Simulation summary

| compound | space group | system | method | remark | result |
|---|---|---|---|---|---|
| SrInClBr2 | P21/m | (010) surface, 7.1 Å film | DFT (PBEsol) | - | EA 2.11 eV |
| tetragonal La₅CoSn | P4/mmm | neutral vacant tin site, cell size N_atoms = 28 | HSE06 hybrid DFT | - | near-Fermi-level density of states (DOS, window half-width ≈ 0.4 eV) 0.913 states/eV per atom |
| tetragonal BaAu₂InBi (1 0 0) surface | I4̄m2 | 4.7 Å thick film | r²SCAN+D3(BJ)-ATM+SOC | doubtful: it includes the strain energy of another functional's geometry | surface energy per unit area 0.66 J/m^2 |
| serrabrancaite (H₂MnPO₅) | - | nitrogen on the oxygen site (next to 1 P), on 1 of 20 sublattice sites | r2SCAN meta-GGA | not the ground state | substitutional energy 4.61 eV |
| In5PAs4 | I4/mmm | (100) surface, 7.9 Å film | r²SCAN+SOC | - | electron work function 4.88 eV |
| orthorhombic Ag₅Sn | Cmmm | - | HSE06 hybrid DFT | - | computed E_g 0.00 eV |
| Co8Ni2Pt | C2/m | - | PET-OMat-S (machine-learned potential) | - | G_Hill 89.47 GPa; aggregate Young's modulus Y (VRH) 226.3 GPa; frequency of the highest optical mode at Γ in the computed cell 250.4 cm^-1; Co₈Ni₃–Co₈Pt₃ mixing energy (C2/m endmembers as reference) 4.910 meV per atom; ν_VRH 0.265; longitudinal wave velocity of the polycrystalline aggregate 5.174 km/s |
| tetragonal BaIrRhP₂ | I4̄m2 | neutral iridium antisite on the rhodium site, cell size N_atoms = 25 | HSE06 hybrid DFT | - | near-Fermi-level density of states (DOS, window half-width ≈ 0.4 eV) 0.385 states/eV per atom |